r2SCAN+rVV10 gives the etch step (*Ge)2(*SiH)SiH + H(g) → (*Ge)(*SiH)SiH2 + *Ge• (H• breaking the Si-Ge back bond, from the Si side; Ge in place of two of the site's Si neighbours) on Si(100)-(2×1) slab fully H-capped at the dimers, one H per dimer atom (1.18 nm² slab cell) a zero-point vibrational energy correction to the reaction energy, separated reactants to product of 0.19 eV.
r2SCAN+rVV10 predicts that the reaction SiH2* → SiH* + H* (decomposition of an adsorbed fragment; the group's H moves to a surface Ge atom that is bonded to its site) bridging neighbouring atoms of two dimers in one row (Ge and Ge) on otherwise clean Ge(001)-2×1, strained by +1.5% in its plane (2.64 nm² cell) (remark: a state with two lone dangling bonds may have a lower, spin-polarized form) has a difference in zero-point energy between products and reactants (products minus reactants) of -0.03 eV.